Simulation summary

ωB97X-D3(BJ) gives gaseous CHFI2⁻ (doublet, anion of: fluorodiiodomethane) a H Hirshfeld spin population of 0.03, a F Hirshfeld spin population of 0.06, a lowest spin population on an individual iodine atom from Hirshfeld analysis of 0.14 and a maximum Hirshfeld atomic spin population for I of 0.29.